Computed values

Within r2SCAN+rVV10, CuF₂N₂ (C2/m) is found to have a formation energy of -1.1 eV/atom. LiNaO₃Pt (P2₁/m) was studied in DFT (r2SCAN), where its r2SCAN gap without the coupling equals 1.94 eV. Within r2SCAN+U, Co₅O₂₈P₈ (P1̄) is found to have a nearest neighbours (P–O) of 1.46 Å and a nearest neighbours (Co–O) of 1.79 Å. AuSeTe (P2/c) was studied in r2SCAN+rVV10, where its absorption of a small sphere in water (400 to 700 nm) equals 18 μm²/μm³ and its absorption of a small sphere in water (700 to 1350 nm) equals 3.0 μm²/μm³.